compound & space group & system & functional & remark & result \\
\hline
TaPtCuZn & F-43m & (110) surface, 17.4 Å film & PBEsol & - & average DOS within approximately ±0.2 eV of the Fermi level 0.559 states/eV per atom \\
In4Sn & P4/nbm & (101) slab, 9.2 Å thick film & LDA & - & average DOS within approximately ±0.2 eV of the Fermi level 0.419 states/eV per atom \\
tetragonal germanium monophosphide & - & (110) slab, 10.0 Å thick film & HISS & - & average DOS within approximately ±0.2 eV of the Fermi level 0.282 states/eV per atom \\
Hf2ZnC & - & (10-10) film, about 8 Å thick (on the ordered crystal's own axes), with Pb for the outermost Zn & r2SCAN & doubtful & average DOS within approximately ±0.2 eV of the Fermi level 0.434 states/eV per atom \\
AsTe2 & P-3m1 & (0001) slab, 10.9 Å thick film & PBEsol & - & average DOS within approximately ±0.2 eV of the Fermi level 1.128 states/eV per atom \\
Mg3Ga & - & (111) film, about 12 Å thick, with In for the outermost Ga & HISS & doubtful & average DOS within approximately ±0.2 eV of the Fermi level 0.287 states/eV per atom \\
Co3Pd & I4/mmm & (100) slab, 3.6 Å thick film & TM & - & average DOS within approximately ±0.2 eV of the Fermi level 1.020 states/eV per atom; spin polarization near the Fermi level -65.43 %; largest local spin magnetic moment μ_spin 1.985 Bohr magnetons \\
Ta4Pt & I4/m & (100) surface, 7.1 Å film & HSE06 & - & average DOS within approximately ±0.2 eV of the Fermi level 0.623 states/eV per atom \\
La3CoAl3Si2 & P-62m & (10-10) slab, 6.1 Å thick film & r2SCAN & - & average DOS within approximately ±0.2 eV of the Fermi level 0.747 states/eV per atom \\
ZrRhZnIn & F-43m & (110) slab, 4.6 Å thick film & PBEsol & - & average DOS within approximately ±0.2 eV of the Fermi level 0.908 states/eV per atom \\
Mn2Ga2Sn & - & (0001) slab, film thickness ~15 Å, plane indexed on the ordered lattice, Pb replacing the outermost Ga atoms & rev-vdW-DF2 & - & average DOS within approximately ±0.2 eV of the Fermi level 0.734 states/eV per atom; spin polarization near the Fermi level -26.92 %; largest local spin magnetic moment μ_spin 2.596 Bohr magnetons \\
Ti2Ag5 & I4/mmm & (110) slab, 8.2 Å thick film & r²SCAN+rVV10 & - & average DOS within approximately ±0.2 eV of the Fermi level 0.716 states/eV per atom \\
ScZrN2 & R-3m & (10-10) surface, 9.2 Å film & PBEsol & - & average DOS within approximately ±0.2 eV of the Fermi level 0.425 states/eV per atom \\
TiIn2 & Cmmm & (100) surface, 6.3 Å film & PBEsol & - & average DOS within approximately ±0.2 eV of the Fermi level 0.924 states/eV per atom \\
NiNbP2 & P63/mmc & - & HSE12 & - & average DOS within approximately ±0.2 eV of the Fermi level 0.276 states/eV per atom \\
tantalum heminitride (Ta2N) & P-31m & (11-20) slab, 10.5 Å thick film & r²SCAN+SOC & - & average DOS within approximately ±0.2 eV of the Fermi level 0.546 states/eV per atom \\
ZrCoBC & - & (100) slab, film thickness ~10 Å, plane indexed on the ordered lattice, Pt replacing the outermost Co atoms & r2SCAN & - & average DOS within approximately ±0.2 eV of the Fermi level 0.341 states/eV per atom \\
Mo2ReSSe5 & Cm & freestanding sheet, 2L & rVV10 & - & average DOS within approximately ±0.2 eV of the Fermi level 0.573 states/eV per atom \\
Zr2PdSi2 & Immm & (100) slab, 5.7 Å thick film & SG4 & - & average DOS within approximately ±0.2 eV of the Fermi level 0.685 states/eV per atom \\
USeTe & Pnma & (110) slab, 5.5 Å thick film & PBEsol & - & average DOS within approximately ±0.2 eV of the Fermi level 1.641 states/eV per atom; spin polarization near the Fermi level 92.20 %; largest local spin magnetic moment μ_spin 2.053 Bohr magnetons \\
HfTa2Nb2C5 & C2/m & (010) slab, 9.0 Å thick film & r2SCAN & - & average DOS within approximately ±0.2 eV of the Fermi level 0.295 states/eV per atom \\
Ru2CuAl3 & Cmmm & (010) slab, 12.5 Å thick film & PBEsol & - & average DOS within approximately ±0.2 eV of the Fermi level 0.357 states/eV per atom \\
W2IrRh & I4/mmm & (100) slab, 5.8 Å thick film & HSE06 & - & average DOS within approximately ±0.2 eV of the Fermi level 0.698 states/eV per atom \\
Ag7Cu & P4/mmm & - & HSE06 & - & average DOS within approximately ±0.2 eV of the Fermi level 0.238 states/eV per atom \\